DFT results

Calculations on the (10-10) PtNi surface (R-3m) (6.2 Å slab) with PET-OMat-S (machine-learned potential) yield a surface energy of 2.10 J/m^2.

With PBEsol, we obtain for the (111) L12 Co3Ti surface (4.1 Å slab) (remark: doubtful) a vacuum work function of 4.65 eV.

With PBEsol+D3(BJ), we obtain for a neutral sulfur-on-tellurium antisite (site 2 of 3) in ordered GaTe0.75S0.25 (P3m1) (32-atom supercell, elemental reference states) (remark: doubtful: it includes the strain energy of another functional's geometry) a formation energy E_f of -0.66 eV.

With LDA, we obtain for HfZr4N5 (R-3m) an electronic DOS in a window of about ±0.4 eV centered on the Fermi energy of 0.325 states/eV per atom.

With r²SCAN+rVV10, we obtain for Sr2PdPt3 (R-3m) an electronic DOS in a window of about ±0.4 eV centered on the Fermi energy of 0.513 states/eV per atom.

Calculations on ordered NiGe0.5Si0.5 (Pmc2_1) with PBE yield a volume per atom of 13.0 Å^3/atom.

With MACE-MPA-0 (machine-learned potential), we obtain for the (001) Sn2ZnO5 surface (Cmcm) (10.4 Å slab) a surface energy of 1.42 J/m^2.

With r²SCAN+D3(BJ), we obtain for ordered In0.5Ga0.3Al0.2Sb (Pm) (remark: doubtful: it includes the strain energy of another functional's geometry) an E_form of -0.19 eV per atom.

With PBEsol, we obtain for the (010) ordered Si1.5Ge0.5C surface (Cc) (15.1 Å slab) an avg. NN distance r_NN of 1.958 Å, a vertical distance between the film's topmost and bottommost nuclei of 14.59 Å and a minimum nearest-neighbour distance of 1.783 Å.

Calculations on a sheet of SiGe3H (with Cl for the outermost H) with HSE06 yield an electron affinity χ of 5.26 eV.

With PBE, we obtain for the (110) surface of HfSiO4 (F-43m) (5.8 Å film) an electron affinity χ of 4.52 eV.

With LDA, we obtain for a neutral Ga vacancy (3-fold site) in Ga2CS (R3m) (28-atom cell, from the pure elements) (remark: doubtful: it includes the strain energy of another functional's geometry) a formation energy E_f of 5.11 eV.